First-principles data

amorphous InGaZnO4, Ga atom (bonded to 5 O; 3.99 Å from the defect) at interstitial H (charge -1; as H on metal; nearest metals Zn at 1.7 Å, In at 1.9 Å, Zn at 2.4 Å, In at 3.1 Å and Ga at 3.5 Å) | r2SCAN (remark: not checked against measurements; a learned potential made the glass; usually not the lowest form at this charge; without the cell's charged background, about 0.2 eV higher per unit of positive charge; with the core hole its sign may differ) | initial-state contribution to the Ga 1s binding energy shift from the average over Ga atoms in the defect-free film 0.06 eV | initial-state gallium 1s core-electron binding energy minus that of the same atom without the defect -0.05 eV